When C_O in alpha-alumina (space group R-3c, #167) (charge -2, atom: Al with 3 O at 1.79 to 1.85 Å and 1 C at 1.98 Å, part of the defect) is calculated with HSE06 ΔSCF on r²SCAN geometries (remark: such values missed their lab check, which had only other elements), the ΔEB(Al 2p) relative to the perfect crystal is -1.49 eV.
When Al_i in 2H-aluminum nitride (charge +3, atom: Al with 5 N at 1.82 to 2.15 Å and 5 Al at 2.39 to 2.50 Å, part of the defect) is calculated with r²SCAN ΔSCF (remark: such values missed their lab check, which had only other elements), the ΔEB(Al 2p) relative to the perfect crystal is 2.87 eV, the Al 2p BE shift due to initial-state effects, relative to the perfect lattice is 3.15 eV and the final-state contribution to the Al 2p core-level shift relative to the perfect crystal is -0.28 eV.